Computed values

Crystal	System	Method	Mean Ge–OAr bond length [Å]	Average Ge–OH bond length [Å]	Number of hydrogen bonds accepted from the solute by outer-shell water molecules	Number of hydrogen bonds accepted from outer-sphere water molecules
[Ge(C6H4O2)2(OH)2]²⁻ anion in water	octahedral, singlet, ligand bound by 4 phenolic O; ligand, in any protonation state: catecholate	B3LYP-D4/C-PCM with 12 explicit outer waters	1.938	1.864	1	7